Simulation summary

DFT (r2SCAN) run on EuIrTlH₆ [F4̄3m] finished: first-neighbor distance r(Ir–H) = 1.68 Å, first-neighbor distance r(Eu–H) = 2.75 Å, first-neighbor distance r(Tl–H) = 2.75 Å
hybrid DFT (HSE06) run on RbLiSeO4 [P63] finished: calculated minimum direct band gap = 6.19 eV, calculated band gap in the presence of spin-orbit coupling = 6.12 eV
DFT (r2SCAN) run on LaMg2SnSi [I4mm] finished: calculated band gap in the presence of spin-orbit coupling = 0.00 eV
hybrid DFT (HSE06) run on CdZnGe₂P₄ [I4̄] finished: calculated minimum direct band gap = 1.91 eV, calculated band gap in the presence of spin-orbit coupling = 1.84 eV
r2SCAN+rVV10 shifted to the HSE06 gap run on C₂₀H₂₈N₄NiO₁₄ [P1̄] finished: index of refraction at 23° to the a-axis for a wavelength of 589 nm = 1.54, 589 nm refractive index for polarization 10° off the c-axis = 1.78, refractive index for 589 nm light polarised at an angle of 38° to the b-axis = 1.90
r2SCAN+rVV10 run on Rb₂Cd₃Sn₂S₈ [P1̄] finished: hull distance = 64 meV/atom, cohesive energy per atom = 3.29 eV/atom, ρ_calc = 4.01 g/cm^3, heat of formation with spin-orbit effects included = -0.811 eV/atom
r2SCAN+U run on CuMnTaO₆ [P4₂nm] finished: Cu 3d electron count per atom (filled states) = 8.9, VBM-referenced center of mass of the occupied Cu 3d partial DOS = -5.15 eV, Mn 3d electron count per atom (filled states) = 4.7, VBM-referenced center of mass of the occupied Mn 3d partial DOS = -4.23 eV, Ta 5d electron count per atom (filled states) = 2.3, VBM-referenced center of mass of the occupied Ta 5d partial DOS = -4.19 eV
DFT (r2SCAN) run on Sc₄RhAg₂In [R3̄m] finished: volume per atom = 19.6 A^3/atom
DFT (r2SCAN) run on Fe₅Rh₃ [Cmmm] finished: elastic constant C44 = 82.0 GPa, elastic constant C55 = 123 GPa, elastic constant C66 = 125 GPa
DFT (r2SCAN) run on Hf₂MoC₃ [P3̄m1] finished: absorptive part of the interband relative permittivity at 3 eV = 10, absorptive part of the interband relative permittivity at 5 eV = 12
DFT (r2SCAN) run on Ca₃CrN₄ [Pbca] finished: ΔHf = -1.18 eV/atom
r2SCAN+rVV10 run on niobium disulfide [P6̄m2] finished: density of states at the Fermi energy = 0.49 per eV per atom